## TiCo6Al5 [Cmmm]
r2SCAN+rVV10 results
energy of formation: -0.53 eV per atom

## CsLaTa2O6 [Fm-3m]
optB88-vdW results
energy of formation: -3.13 eV per atom

## RbGaBiH [P3m1, no. 156]
optB88-vdW results
energy of formation: -0.37 eV per atom

## Zr₄Pt₇Ge₆ [Im3̄m, no. 229]
PET-OMat-S (machine-learned potential) results
energy of formation: -0.72 eV per atom

## Cu₄SnSb [P4mm, no. 99]
SevenNet-l3i5 (machine-learned potential) results
energy of formation: 0.00 eV per atom

## BaIr₂Ga₅ [Immm, no. 71]
optPBE-vdW results
energy of formation: -0.50 eV per atom

## Cr₂FePt₉ [P4/mmm, no. 123]
r2SCAN results
energy of formation: -0.32 eV per atom

## In₃Ga₂BSb₆ [P3m1, no. 156]
PET-OMat-S (machine-learned potential) results
energy of formation: 0.10 eV per atom

## PtAgCu₂Al₆ [P3m1, no. 156]
TM results
energy of formation: -0.26 eV per atom

## InGa5P2As4 [P3m1]
N12 results
energy of formation: -0.30 eV per atom

## Fe7SnAl4 [P-3m1]
SevenNet-l3i5 (machine-learned potential) results
energy of formation: -0.21 eV per atom

## Li₂HgSiSe₄ [I4̄2m, no. 121]
HSE06 results
energy of formation: -0.84 eV per atom